Calculated properties

1L MoSSe (S side down) supported on In(001) by r²SCAN+rVV10 with HSE06 band edges (remark: this method failed a lab check: a barrier's change between two contacts, against spectra) -> electron barrier height 0.267 eV, hole barrier height 1.68 eV